DFT results

Crystal	Symmetry	Case	Method	Energy relative to the unstrained cell [meV/atom]	Mean in-plane stress, positive in tension [GPa]
MgZn2O3	I-4m2, No. 119	(001) plane strained biaxially by +2%, remaining dimensions unchanged	MS1	8.592	5.521